First-principles data

rhombohedral Sn4Pd2Sb (R-3m), silver-on-palladium substitution (AgPd), 1 out of 8 by r2SCAN+rVV10 -> energy of substitution 1.33 eV
monoclinic InScS3 (Cc), antimony-on-sulfur substitution (SbS) (next to 2 In and 1 Sc), 1 out of 18 by HSE06+D3(BJ) -> energy of substitution 2.78 eV
fergusonite LaNbO4 (C2/c), Cd substituting for Nb, 1 in 4 by PBEsol -> energy of substitution 11.63 eV
orthorhombic BiAg2O3 (Pnn2), phosphorus-on-oxygen substitution (PO) (site 1 of 3), 1 out of 12 by HSE06 (remark: doubtful: it includes the strain energy of another functional's geometry) -> energy of substitution 2.61 eV
tetragonal AlZn4Ca2Ge3 (P-4m2), nickel-on-zinc substitution (NiZn) (site 3 of 3), 1 out of 16 by PBEsol -> energy of substitution -0.98 eV
tetragonal AlCuAg2Se4 (I-4), magnesium-on-copper substitution (MgCu), 1 out of 4 by SevenNet-0 (machine-learned potential) -> energy of substitution -2.19 eV
D019 Ir3W, zinc-on-iridium substitution (ZnIr), 1 out of 18 by vdW-DF3-opt1 (remark: doubtful: it includes the strain energy of another functional's geometry) -> energy of substitution 0.90 eV
MgZr4Zn (P4/mmm), Hf substituting for Zr (next to 4 Mg and 8 Zr), 1 in 16 by MACE-MPA-0 (machine-learned potential) (remark: doubtful: it relaxed to a cell whose proportions differ from the given one's by over 8%) -> energy of substitution 0.06 eV